Simulation summary

compound	case	method	remark	bond dissociation energy at 0 K [eV]
the gas-phase dissociation GeF3(NH2) → GeF2(NH2) + F	-	PBE0-D3(BJ)//ωB97X-D3(BJ)	not checked against measurements	5.16
vapor-phase elimination of atomic Cl from MoO₂HCl to give MoO₂H	-	B2GP-PLYP-D3(BJ)//ωB97X-D3(BJ)	not checked against measurements	4.60
bond scission in a free P(NH₂) molecule yielding P and NH₂	-	CCSD(T)//ωB97X-D3(BJ)	not checked against measurements; a ground state's spin is unsure	2.99
gas-phase dissociation SnCl2(OiPr) → SnCl2 + OiPr	-	B2GP-PLYP-D3(BJ)//ωB97X-D3(BJ)	not checked against measurements	1.42
the gas-phase dissociation IF2 → IF + F	-	CCSD(T)//ωB97X-D3(BJ)	not checked against measurements	2.03
P–H bond in gas-phase PH	-	B2GP-PLYP-D3(BJ)//ωB97X-D3(BJ)	not checked against measurements	2.99
vapor-phase elimination of atomic H from SnHCl to give SnCl	-	ωB97M-V//ωB97X-D3(BJ)	not checked against measurements	2.51
vapor-phase elimination of atomic H from ZnHF to give ZnF	-	B2GP-PLYP-D3(BJ)//ωB97X-D3(BJ)	not checked against measurements	3.35
vapor-phase elimination of atomic Cl from WCl₂Br to give WClBr	-	r²SCAN-D4//ωB97X-D3(BJ)	not checked against measurements; a ground state's spin is unsure	4.51
gas-phase dissociation ReO2Me → Re(O)Me + O	-	CCSD(T)//ωB97X-D3(BJ)	not checked against measurements; some of this molecule's thresholds have a large triples correction	6.90
the gas-phase dissociation GeH3F → GeH3 + F	-	CCSD(T)//ωB97X-D3(BJ)	not checked against measurements	5.38
vapor-phase elimination of atomic O from InOBr to give InBr	-	ωB97M-V//ωB97X-D3(BJ)	not checked against measurements	2.12
gas-phase dissociation Co(EtCp) → Co + EtCp	-	B2GP-PLYP-D3(BJ)//ωB97X-D3(BJ)	not checked against measurements	2.87
gas-phase dissociation BH2(OEt) → BH2 + OEt	-	B2GP-PLYP-D3(BJ)//ωB97X-D3(BJ)	not checked against measurements; a structure keeps a stray imaginary mode	5.95
gas-phase dissociation Mo(NtBu)H → Mo(NtBu) + H	-	ωB97M-V//ωB97X-D3(BJ)	not checked against measurements; a ground state's spin is unsure	3.01
vapor-phase elimination of atomic O from HfOCl to give HfCl	-	ωB97M-V//ωB97X-D3(BJ)	not checked against measurements	7.30
P–N bond in gas-phase PN	parent molecule: phosphorus mononitride	ωB97M-V//ωB97X-D3(BJ)	not checked against measurements	6.28
gas-phase dissociation TiF(NMe2) → Ti(NMe2) + F	-	CCSD(T)//ωB97X-D3(BJ)	not checked against measurements; a ground state's spin is unsure	6.67
vapor-phase elimination of atomic F from FSO₃H to give SO₂(OH)	parent molecule: fluorosulfonic acid	CCSD(T)//ωB97X-D3(BJ)	not checked against measurements	4.57
gas-phase dissociation Ag(MeCp) → Ag + MeCp	-	PBE0-D3(BJ)//ωB97X-D3(BJ)	not checked against measurements	1.33
the gas-phase dissociation Ir(Me-amd)(CO) → Ir(CO) + Me-amd	Me-amd: N,N'-dimethylacetamidinato	PBE0-D3(BJ)//ωB97X-D3(BJ)	not checked against measurements	3.50
vapor-phase elimination of atomic Cl from CF₃Cl to give CF₃	-	B2GP-PLYP-D3(BJ)//ωB97X-D3(BJ)	not checked against measurements	3.55
GaH₂(AsH₃) → GaH₂ + AsH₃ (gas phase)	-	B2GP-PLYP-D3(BJ)//ωB97X-D3(BJ)	not checked against measurements	0.40
gas-phase dissociation SiEt(NMe2)3 → Si(NMe2)3 + C2H5	-	r²SCAN-D4//ωB97X-D3(BJ)	not checked against measurements	3.34
gas-phase dissociation 2-C4F6 → CF3CCCF2 + F	parent molecule: hexafluoro-2-butyne	PBE0-D3(BJ)//ωB97X-D3(BJ)	not checked against measurements	4.65
NiCl(OH) → NiCl + OH (gas phase)	-	CCSD(T)//ωB97X-D3(BJ)	not checked against measurements	3.94
gas-phase dissociation In(NMe3) → In + NMe3	-	CCSD(T)//ωB97X-D3(BJ)	not checked against measurements	0.39
gas-phase dissociation SnH2(thf) → SnH2 + THF	thf: tetrahydrofuran	B2GP-PLYP-D3(BJ)//ωB97X-D3(BJ)	not checked against measurements	0.76
gas-phase dissociation BCl2(NEtMe) → BCl2 + NEtMe	-	r²SCAN-D4//ωB97X-D3(BJ)	not checked against measurements	4.93
the gas-phase dissociation LaCl2(NMe2) → LaCl(NMe2) + Cl	-	r²SCAN-D4//ωB97X-D3(BJ)	not checked against measurements	5.32
vapor-phase elimination of atomic Br from MnBr(CO)₄ to give Mn(CO)₄	-	PBE0-D3(BJ)//ωB97X-D3(BJ)	not checked against measurements; a ground state's spin is unsure	3.23
gas-phase dissociation BMe(NMe2)2 → BMe(NMe2) + NMe2	-	r²SCAN-D4//ωB97X-D3(BJ)	not checked against measurements	4.24